Calculated properties

* reaction Al(N(CH3)2)(CH3)2* → Al(CH3)2* + N(CH3)2* on Mo(321): optB88-vdW//rev-vdW-DF2 (remark: this method puts whole depositions too far uphill) reaction energy at infinite separation of the adsorbed species -0.59 eV
* elementary step RuO4* + * → RuO3* + O* on Ru(0001): optB88-vdW//rev-vdW-DF2 (remark: this method puts whole depositions too far uphill) reaction energy at infinite separation of the adsorbed species -1.20 eV